Task: estimate the r2SCAN molecular dynamics result for one impact of a neutral 50 eV Ar atom on Si(100)-(2×1), with one H on each dimer atom (incident at 55° from the normal, on a line that passes 1.07 Å from H 1.4 Å above the top and 1.85 Å from Si at the top, slab at 0 K, depths below the host's highest atom, negative above it) (remark: one trajectory, not a mean).
Answer: slab KE at t = 0.8 fs 0.00 eV, slab KE at t = 5 fs 0.00 eV, slab KE at t = 9.2 fs 0.05 eV, slab KE at t = 13.5 fs 0.60 eV, slab KE at t = 18.2 fs 2.36 eV and slab KE at t = 23.1 fs 1.45 eV